DFT results

DFT-PBEsol predicts that Lu₄PAsBiSb [No. 10] (on the lattice of Sc4PAsBiSb) has a frequency of the lowest Γ-point optical mode (negative values denote imaginary frequencies) of 60.93 1/cm. DFT-r2SCAN predicts that CaSrS₂O₈ [No. 148] has a frequency of the lowest Γ-point optical mode (negative values denote imaginary frequencies) of 67.33 1/cm, an average high-frequency dielectric constant of 2.624, a n∞ (orientational average) of 1.620 and an optical anisotropy Δn (ne − no) of -0.018. DFT-r2SCAN gives In₂P₂S₂Te₅Se [No. 1] (+1% uniaxial strain along [010]) a frequency of the lowest Γ-point optical mode (negative values denote imaginary frequencies) of 29.26 1/cm. DFT-r2SCAN predicts that A15 vanadium-gallium (+3.6% shear strain between [110] and [001]) has a frequency of the lowest Γ-point optical mode (negative values denote imaginary frequencies) of 72.99 1/cm. MACE-MPA-0 (machine-learned potential) gives ZnTi₄ [No. 139] (+1.2% biaxial strain in the (100) plane) a frequency of the lowest Γ-point optical mode (negative values denote imaginary frequencies) of 104.9 1/cm. DFT-r2SCAN gives Mo₃Nb₂Hf [No. 65] a frequency of the lowest Γ-point optical mode (negative values denote imaginary frequencies) of 112.6 1/cm. GFN1-xTB (tight binding) gives wurtzite indium nitride (-1.6% uniaxial strain along [11-20]) a frequency of the lowest Γ-point optical mode (negative values denote imaginary frequencies) of 67.82 1/cm. DFT-r2SCAN gives AuInSTe [I212121] (on the lattice of AgInSTe) a frequency of the lowest Γ-point optical mode (negative values denote imaginary frequencies) of -28.67 1/cm. PET-OMAD-S (machine-learned potential) predicts that Ir₄P₄TeSe₃ [No. 146] (on the lattice of Ir4As4TeSe3) has a frequency of the lowest Γ-point optical mode (negative values denote imaginary frequencies) of 106.0 1/cm. DFT-r2SCAN gives Pb₂AgBr₅ [No. 15] a frequency of the lowest Γ-point optical mode (negative values denote imaginary frequencies) of 18.61 1/cm, an average high-frequency dielectric constant of 5.454 and a n∞ (orientational average) of 2.335. DFT-PBEsol predicts that AlGaAsSb [No. 156] (at 4 GPa) has a frequency of the lowest Γ-point optical mode (negative values denote imaginary frequencies) of 38.74 1/cm, an average lattice thermal conductivity at 300 K of 20.85 W/(m K), a lattice thermal conductivity perpendicular to the c axis at 300 K of 22.89 W/(m K), a c-axis component of the lattice thermal conductivity tensor at 300 K of 16.77 W/(m K) and an isotropic average of the lattice thermal conductivity tensor at 300 K in the absence of isotopic disorder of 21.18 W/(m K). DFT-HSE06 predicts that PtNiCu₂ [No. 123] (on the lattice of Cu2NiCo) (remark: doubtful) has a frequency of the lowest Γ-point optical mode (negative values denote imaginary frequencies) of 104.6 1/cm.